Computed values

Si2GeN4 (No. 11) | PBE+D3(BJ) (remark: doubtful: it includes the strain energy of another functional's geometry) | energy of mixing from Si3N4 and Ge3N4 in the P63/m structure 9.064 meV/atom